In-Ga-Zn oxide (amorphous, 1:3:6 metal atomic ratio), O atom (bonded to 2 Ga and 1 Zn at 1.83 to 1.96 Å), defect-free, quenched sample 1
functional: LAK on r2SCAN geometries
remark: such values missed their lab check; a learned potential made the glass
¹⁷O QCC (C_Q): 5.84 MHz

an O vacancy near the interface of amorphous HfO2 on amorphous SiO2, 2.0 Å into the amorphous HfO2 from interface 1, total charge 0, reaction: among the atoms of the O vacancy + H2, a step that breaks Hf-H, Hf-O, Hf-H, Hf-O, Hf-O and Hf-H and forms Hf-O, Hf-H, Hf-O, Hf-O, Hf-O, Hf-O, Hf-H, Hf-H and O-Si
functional: HSE06
remark: one path at one site in one model; may include a change elsewhere in the stack; the start differs between HSE06 and r2SCAN; not checked against measurements
relative energy of the initial state (zero: separated neutral site and H$_2$ gas molecule): -0.53 eV

bare Pnma-NiSi(010) (shortest cell edge along b), surface Ni atom (bonded to 4 Si, and to Mg of the adsorbate; level with the adsorbate-free surface's top heavy atom) beside reacted MgCp2 (split into C5H5Mg (on Ni) and C5H5 (on Ni and Si)), coverage 0.89 per nm²
functional: RPBE ΔSCF on r2SCAN+rVV10 geometries
remark: its lab check passed, but had no case like this; the thin slab distorts; the surface is metastable, as it has a lower form; other products may be lower
Ni 2p3/2 relative binding energy (substrate line set to zero): -0.63 eV

indium-doped Ga$_{0.75}$Sc$_{0.25}$N, hexagonal BN-like polymorph with planarity enforced, 4.17% cation-site doping, stress-free, one quasi-random Ga34Sc12In2N48 cell
functional: r2SCAN+rVV10
volume per cation: 23.40 Å^3
lattice constant ratio (c/a): 1.339

PdSn$_4$ intermetallic (space group Ccce), r2SCAN structure, axes c < a < b
functional: r2SCAN + SOC
areal ballistic conductance for transport normal to the (111) plane: 0.372 ×10¹⁵ S/m²

Si-site vacancy at the Hf/Si-terminated surface of the CuAl$_2$-type Hf$_2$Si(101) slab, ideal cut, lowest-energy termination
functional: r2SCAN
remark: not checked against measurements; uses lower magnetic states in which it wasn't relaxed; this ideal face wouldn't be stable in equilibrium
Vineyard attempt frequency across [-1-11]: 36 THz
modulus of the imaginary normal-mode frequency at the saddle-point configuration, across [-1-11]: 2.8 THz

isolated neutral Kr–La diatomic system, lowest electronic state found, head-on collision, by centre-of-mass energy
functional: scalar-relativistic LDA
remark: not checked against measurements
distance of closest approach r$_0$ at E = 1000 eV: 0.693 Å
distance of closest approach r$_0$ at E = 3000 eV: 0.4897 Å

aqueous reaction of water with the GaAs model cluster Ga(OH)$_2$(H$_2$O)-AsH$_2$ that breaks the Ga–As bond, 2 further explicit waters, in pure water, hydrolysis
functional: ωB97M-V/C-PCM//B3LYP-D4
remark: this method missed its lab check; in ωB97M-V/SMD it lies below a neighboring minimum, so is no barrier from that side; includes the metal's uptake of water; the metal may hold too few waters
G(TS2) − G(separated reactants) for the Ga–As bond-breaking step at 25 °C: 30.1 kJ mol⁻¹

InGaZnO$_4$ in a low-density amorphous state at 5.24 g/cm³, O atom (bonded to 1 In, 1 Ga and 2 Zn; to 1 In, 1 Ga and 1 Zn without the defect; 2.87 Å from the defect) at interstitial H (charge -1; as H on metal; nearest metals In at 1.9 Å, In at 2.1 Å, Ga at 3.1 Å, Zn at 3.3 Å and Zn at 3.5 Å)
functional: LAK on r2SCAN geometries
remark: such values missed their lab check; a learned potential made the glass; usually not the lowest form at this charge; the sign means little, as η is near 1
¹⁷O QCC (C_Q): -2.38 MHz

HfCo2Si2 (space group I4/mmm), (101) top surface, current in that plane and perpendicular to [010], single crystal with fully diffuse surfaces
functional: r2SCAN + a Boltzmann size-effect model
remark: not checked against measurements; its bulk resistivity comes from a calculation that missed its lab check
electrical resistivity as a 5 nm thin film at 295 K: 16.5 micro-ohm cm
electrical resistivity as a 10 nm thin film at 295 K: 12.7 micro-ohm cm
electrical resistivity as a 20 nm thin film at 295 K: 10.7 micro-ohm cm

a-InZnO (In:Zn = 1:5), O atom (bonded to 1 In and 3 Zn; 2.73 Å from the defect) at interstitial H (charge -1; as a hydroxyl; nearest metals Zn at 2.4 Å, Zn at 2.5 Å, Zn at 2.5 Å, Zn at 2.6 Å and Zn at 2.7 Å)
functional: r2SCAN
remark: not checked against measurements; a learned potential made the glass; metals trap two of the electrons, and in HSE06 such forms are almost never as stable as charge +1; includes a lasting rearrangement of the glass; without the cell's charged background, about 0.2 eV higher per unit of positive charge; with the core hole its sign may differ
initial-state O 1s core-level binding energy shift relative to the O average in the defect-free film: 0.14 eV
initial-state O 1s core-level binding energy shift relative to the same atom in the defect-free structure: 0.26 eV

a-SiO$_2$ (4.1 OH/nm²), reaction O-H* + Ru(tmm)(CO)3 → O-Ru(CO)3(tmm·H)* (Ru(tmm)(CO)3 = tricarbonyl(trimethylenemethane)ruthenium) at a full inhibitor layer of (3-aminopropyl)triethoxysilane (bound by APTES + H* → SiC7H18NO2* + C2H6O; 1.4 per nm²), less one molecule per cell,, 1.45 nm² cell
functional: r2SCAN+rVV10
remark: not checked against measurements; one patch of a glass that a learned potential made; the slab has a lower form
adsorbed-product state energy with respect to the isolated reactants: -0.87 eV

In-Ga-Zn oxide (amorphous, 1:1:2 metal atomic ratio), In atom (bonded to 5 O; to 6 O without the defect; 3.92 Å from the defect) at interstitial H (charge -1; as H on metal; nearest metals Ga at 1.6 Å, Zn at 2.1 Å, Zn at 3.0 Å, In at 3.2 Å and Zn at 3.3 Å)
functional: r2SCAN
remark: such values missed their lab check, which had only other elements; a learned potential made the glass; usually not the lowest form at this charge; includes a lasting rearrangement of the glass
¹¹⁵In NMR quadrupolar coupling parameter C_Q: 310 MHz
quadrupolar asymmetry: 0.16

Cl-doped Cu(110) (one substitutional dopant, site 2.5 Å below the surface)
functional: rev-vdW-DF2
remark: this method missed its lab check on pure metals
incorporation energy of Cl in place of Cu (Cl supplied by gaseous HCl minus ½ H$_2$, displaced atom going to crystalline Cu): 2.06 eV
energy of segregation from the corresponding site 3.7 Å deep to this site (negative if favorable): -0.09 eV

D019 ZrNi$_3$, r2SCAN structure
functional: r2SCAN + SOC + Boltzmann transport with a constant relaxation time
remark: the same calculation in r2SCAN missed its lab check on Hall coefficients for a constant mean free path; a component's sign depends on the scattering that is assumed; so anisotropic that a polycrystal's value can lie far from the mean
ordinary Hall effect (OHE) coefficient in a weak a-axis magnetic field at 295 K (negative for electrons): 15.8 ×10⁻¹⁰ m³/C
low-field ordinary Hall coeff. (295 K, B ∥ c, n-type negative): 51.5 ×10⁻¹⁰ m³/C
ordinary R$_H$ at 295 K (low-field limit, directional average, negative if electron-like): 27.7 ×10⁻¹⁰ m³/C

alpha-RhBi$_2$, r2SCAN structure, axes b < a < c
functional: LAK
mean Fermi velocity v$_F$: 5.27 ×10⁵ m/s

H/Si(100)-(2×1) (1 H per dimer atom) vs a-SiO$_2$ (OH density 4.1 nm⁻²), initial uptake of (tert-butyl)phosphine with no inhibitor, precursor at 10 Pa
functional: transition-state theory on HSE06-D3(BJ)//r2SCAN+rVV10 (no better than guessing on published processes)
remark: r2SCAN+rVV10 missed its lab check on sticking probabilities; first steps on ideal surfaces, not a film's selectivity; one patch of a glass that a learned potential made; the limits are for a further step that takes 1 s or no time; the slab has a lower form; this approach missed its lab check on selectivity; uptake on SiO2 may be too low
lower bound on log10 of the uptake rate on hydrogen-terminated silicon relative to SiO$_2$ at 400 °C: 5.0
lower bound on log10 of the uptake rate on hydrogen-terminated silicon relative to SiO$_2$ at 500 °C: 2.9
lower bound on log10 of the uptake rate on hydrogen-terminated silicon relative to SiO$_2$ at 600 °C: 2.7
upper limit of the log10 uptake rate ratio, H-terminated Si vs. SiO$_2$, at 400 °C: 11.1
upper limit of the log10 uptake rate ratio, H-terminated Si vs. SiO$_2$, at 500 °C: 9.8
upper limit of the log10 uptake rate ratio, H-terminated Si vs. SiO$_2$, at 600 °C: 8.9

OsAl (space group Pm-3m), N trapped at a vacancy of Al, N next to 2 Al and 3 Os, one Os atom moved from its own site to a site of Al, including the vacancy's formation, N taken from N2 gas, removed Al referred to the pure element
functional: r2SCAN
remark: not checked against measurements
solution energy without ZPE correction: 3.44 eV
dissolution energy including zero-point vibrational energy: 3.48 eV

thermal atomic layer deposition of Ir on Ir(111) from IrH(PF$_3$)$_4$ and O$_2$, with IrH(PF$_3$)$_4$ dosed first, doses: 10 Pa for 2 s then 100 Pa for 10 s, with 5 s purges
functional: a mean-field microkinetic model on rev-vdW-DF2 (worse than guessing on published processes)
remark: this model missed its lab check; self-limited growth; not yet steady
net growth per cycle (GPC) of Ir at 200 °C: 2.7 atoms/nm²

gaseous Co(tmeda), name: (tetramethylethylenediamine)cobalt
functional: r2SCAN-D4//ωB97X-D3(BJ)
remark: not checked against measurements; a ground state's spin is unsure; not a one-electron transition, so may not be a spectrum's first strong band
IE_v: 4.87 eV

Si, Sc interstitial, charge +1, spin 1, about C3v symmetry, nucleus: Si with 4 Si at 2.32 to 2.49 Å and 1 Sc at 2.51 Å, 2.51 Å from the atom with the most spin, mean of 3 alike
functional: r2SCAN on HSE06 geometries
remark: the ground state is unsure; the isotropic part lacks core polarization
²⁹Si isotropic hf coupling (A$_{xx}$ + A$_{yy}$ + A$_{zz}$)/3: -22.2 MHz
silicon-29 dipolar hyperfine coupling constant (A∥ − A$_{iso}$)/2: -2.01 MHz

LaNiPO (space group P4/nmm), r2SCAN structure
functional: r2SCAN + SOC
areal ballistic conductance for transport normal to the (001) plane: 0.0366 ×10¹⁵ S/m²
areal ballistic conductance for transport normal to the (100) plane: 0.572 ×10¹⁵ S/m²
areal ballistic conductance for transport normal to the (110) plane: 0.538 ×10¹⁵ S/m²
areal ballistic conductance for transport normal to the (101) plane: 0.514 ×10¹⁵ S/m²
areal ballistic conductance for transport normal to the (111) plane: 0.509 ×10¹⁵ S/m²

wurtzite AlN in which Zn replaces 8.33% of the cations and O replaces 8.33% of the anions, stress-free, one quasi-random Al44Zn4N44O4 cell, single domain
functional: r2SCAN+rVV10
remark: not checked against measurements
stress-form piezoelectric constant (e33): 1.45 C/m²
stress-form piezoelectric constant (e31): -0.56 C/m²
stress-form piezoelectric constant (e15): -0.32 C/m²
clamped-film piezoelectric coefficient e$_{31}$,f: -0.98 C/m²

gas-phase reaction Hf(NiPr2)4 → HfH(NiPr2)3 + iPrN=CMe2
functional: transition-state theory on ωB97M-V
remark: not checked against measurements
log10 of the first-order rate coefficient at the high-pressure limit, in s⁻¹, at 200 °C: -5.3
log10 of the first-order rate coefficient at the high-pressure limit, in s⁻¹, at 300 °C: -2.1
log10 of the first-order rate coefficient at the high-pressure limit, in s⁻¹, at 400 °C: 0.1

gaseous IrH(PF3)3, name: hydridotris(trifluorophosphine)iridium
functional: B2GP-PLYP-D3(BJ)//ωB97X-D3(BJ)
remark: not checked against measurements
IE_v: 9.20 eV
ionization energy (adiabatic): 8.57 eV
EA (vertical): 1.26 eV
adiabatic electron affinity EA_ad: 2.15 eV
anion vertical detachment energy: 3.30 eV

the aqueous cleavage of the Si-O bond of Si(NH2)2(OH)-OSiH3 (a cluster model of silicon oxynitride) by HF2⁻, 3 further explicit waters, etchant at 1 mol/L, associative path
functional: r2SCAN-D4/SMD//B3LYP-D4
remark: this method missed its lab check
Gibbs energy change ΔG for forming the prereaction complex from the separated reactants at 25 °C: 7.2 kJ mol⁻¹
free energy of the Si–F bond-forming transition state TS1 relative to the isolated reactants at 25 °C: 28.5 kJ mol⁻¹
free energy of intermediate 1 (adduct) at 25 °C with respect to the separated reactants: -37.8 kJ mol⁻¹
Gibbs energy at 25 °C of the second transition state, where the silicon–oxygen bond forms, referenced to infinitely separated reactants: 34.3 kJ mol⁻¹
Gibbs free energy of the second intermediate (adduct) relative to the separated reactants at 25 °C: 16.2 kJ mol⁻¹
G$_{rel}$ of the 3rd TS (2 H transfers, T = 25 °C, separated reactants as reference): 12.1 kJ mol⁻¹

bond scission in TiI$_2$* yielding TiI* + I* on Si-terminated TiSi(210) (axes chosen so that b < c < a)
functional: RPBE//rev-vdW-DF2
remark: this method puts whole depositions too far uphill
reaction energy with each species adsorbed separately: 0.99 eV

freestanding (101)-oriented ZrO$_2$ thin film 8 cation layers thick, cut from the ferroelectric orthorhombic Pca2_1 phase, polar axis c, with 2 × (OH⁻ added on the positive face and H⁺ added on the negative face) per 37 Å² cell
functional: LDA on r2SCAN+rVV10 geometries
remark: not checked against measurements; includes the effect of the field from its faces' net charge; it may have no barrier to the lower form; only metastable
surface excess energy per unit area relative to the parent crystal and gaseous H$_2$O at 0 K, averaged over both sides: 1.008 J/m2
total energy referenced to the bulk monoclinic (P21/c) crystal and isolated H$_2$O molecules at T = 0 K: 331.7 meV per cation
E(products) − E(reactants) per pair of charges put on the faces when the bare slab takes up H$_2$O: -2.349 eV

the aqueous conversion of [Sn(C2H3N3)(H2O)3]²⁺ (distorted seesaw, singlet, ligand bound by 1 ring N, protonated at ring N) to [Sn(C2H3N3)(H2O)2]²⁺ (trigonal pyramidal, singlet, ligand bound by 1 ring N, protonated at ring N), balanced by liquid water; ligand, in any protonation state: 1,2,4-triazole
functional: r2SCAN-D4/SMD//B3LYP-D4 with no outer waters
remark: not checked against measurements
Gibbs energy change under standard-state conditions at 25 °C: 13.9 kJ mol⁻¹

amorphous In-Zn oxide (In:Zn = 1:1), O atom (neighbours Zn at 1.92 Å (which has 4 O), Zn at 1.95 Å (4 O), Zn at 1.97 Å (3 O), In at 2.28 Å (6 O); 3.37 Å from the defect) at an O vacancy (charge +1; the missing O was bonded to 1 In and 2 Zn; nearest metals Zn at 1.7 Å, Zn at 2.0 Å, In at 2.4 Å, In at 3.4 Å and Zn at 3.6 Å)
functional: HSE06 on r2SCAN geometries
remark: a learned potential made the glass; the structure isn't a minimum in HSE06; it may ionize in a larger cell; this form is never the stable one in HSE06
atomic s spin population ρ$_s$ in the PAW sphere: 0.005 electrons
spin-up minus spin-down p occupancy of the atom's PAW sphere: 0.045 electrons

gaseous MoMeCl2⁻, quintet, anion of: dichloro(methyl)molybdenum
functional: ωB97X-D3(BJ)
ZPVE: 0.981 eV
min. harmonic vib. freq.: 32 1/cm
maximum harmonic vibrational wavenumber: 3085 1/cm

interstitial H in amorphous In-Ga oxide (In:Ga = 3:1), charge +1, as a hydroxyl whose O is bonded to Ga at 1.91 Å, Ga at 1.95 Å, with the next O 1.88 Å from H
functional: r2SCAN
remark: a learned potential made the glass; this method's wavenumbers just missed their lab check
ω(O-H), harmonic stretch: 3416 1/cm
d_O-H: 0.978 Å
Bader charge of H: 0.59 e